{"formula": "Y2MgCo5Ni4", "sg": "#160", "xc": "DFT (r2SCAN)", "volume per atom [Å³/atom]": 13.9}